* a free-standing (110) film of 2 cation layers cut from tetragonal (P42/nmc) HfO2, indexed on a 3.6 × 3.6 × 5.2 Å cell, with 2 × (O replaced by 2 F) on each face per 26 Å² cell: r2SCAN on r2SCAN+rVV10 geometries (remark: not checked against measurements) relative energy of the parent bulk polymorph, referenced to bulk monoclinic P21/c 147.5 meV per cation
* free-standing Hf<sub>0.5</sub>Zr<sub>0.5</sub>O<sub>2</sub> slab (parent phase: monoclinic P21/c, orientation: (110), cation layers: 3), alternating Hf/Zr atomic layers, clean surfaces: LDA on r2SCAN+rVV10 geometries (remark: not checked against measurements) relative energy of the parent bulk polymorph, referenced to bulk monoclinic P21/c 0.3 meV per cation
* a free-standing (011) film of 8 cation layers cut from polar orthorhombic (Pca21) ZrO2, polar axis c, 1×2 cell, with 3 × (OH⁻ added on the positive face and H⁺ added on the negative face) per 76 Å² cell: LDA on r2SCAN+rVV10 geometries (remark: not checked against measurements) relative energy of the parent bulk polymorph, referenced to bulk monoclinic P21/c 40.1 meV per cation